Calculated properties

bixbyite Dy2O3, fluorine interstitial by HSE06 hybrid DFT => nearest-neighbour distance d_NN of F (neighbour: Dy), charge 0 2.33 Å, nearest-neighbour distance d_NN of F (neighbour: Dy), charge -1 2.33 Å